Simulation summary

| Crystal | System | Theory | Length of the new zirconium–oxygen bond in the reaction product [Å] | Length of the new chlorine–titanium bond in the reaction product [Å] |
|---|---|---|---|---|
| clean anatase TiO2(101) | reaction ZrCl4 → ZrCl3* + Cl* (dissociative adsorption), 1.16 nm² supercell | r2SCAN+rVV10 | 1.94 | 2.24 |